Calculated properties

Crystal & Space group & Method & Result \\
\hline
Hf$_3$Ru$_3$SiP$_2$ & P$\bar{6}$2m, No. 189 & r²SCAN & calculated band gap including spin-orbit coupling 0.00 eV \\
NbWNi$_{14}$ & P4/mmm, No. 123 & r²SCAN & E$_{coh}$ (SOC) 4.92 eV/atom \\
LaZrZn$_2$ & P4/mmm, No. 123 & r²SCAN & unscreened Drude plasma frequency ħω_p 3.55 eV; minimum principal-axis bare plasma energy ħω_p,min 2.63 eV; lowest plasmon frequency 12.85 eV; −Re(ε)/Im(ε) at a wavelength of 633 nm 0.01; α$_s$ (opaque sample) 41 %; daylight transmittance of a 10 nm film 22 % \\
Y5AuSn3 & P63/mcm & r²SCAN & density of states at the Fermi energy 0.66 per eV per atom \\
Pd$_{14}$BiSb & P4/mmm, No. 123 & r²SCAN & DOS at the Fermi level (SOC included) 0.80 per eV per atom \\
C4H4AgN3O2 & Pca21 & r2SCAN with spin–orbit coupling & valence-band spin-splitting energy 62 meV; valence-band spin-splitting strength α$_v$ 0.22 eV Å; energy separation of the spin-split conduction bands 0.00 meV \\
RbCaRuCl$_6$ & P312, No. 149 & r2SCAN+rVV10 & d$_{NN}$(Ru–Cl) 2.38 angstrom; d$_{NN}$(Ca–Cl) 2.72 angstrom; d$_{NN}$(Rb–Cl) 3.23 angstrom \\
TiVCr & Amm2, No. 38 & r²SCAN & max. atomic-sphere spin moment m$_s$ 0.99 μB \\
ZnV2Cl6 & C2/m & HSE06 & size of the largest magnetic moment inside any vanadium atomic sphere 2.48 μB \\
C$_8$H$_{14}$N$_2$O$_7$S$_2$ & P2/c, No. 13 & r2SCAN+rVV10 shifted to the HSE06 gap & refractive index n for 589 nm light polarised at 6° to the c axis 1.64; refractive index n along [010] at λ = 589 nm 1.72; RI at 589 nm (almost normal to the bc plane) 1.78 \\
In$_2$GaSn & P4/mmm, No. 123 & r²SCAN & E$_f$ 0.12 eV/atom \\
Tl$_3$Sc$_2$PaTe$_6$ & C2/m, No. 12 & r2SCAN+rVV10 & μ$_{0M}$ 0.060 T; spin polarization P at the Fermi energy 98 % \\